At the PBEsol ΔSCF on r²SCAN geometries level, the hydrogen-yttrium pair (H(i)–Y(Hf)) in HfZrO4 in Pc, no. 7 (polar orthorhombic phase, Hf and Zr in alternate (001) planes, charge 0, atom: Y with 7 O at 2.15 to 2.34 Å, part of the defect) (remark: such values missed their lab check, which had only other elements) shows a core-level Y 3d binding-energy shift (relative to Y on Hf's site at charge -1) of 0.24 eV.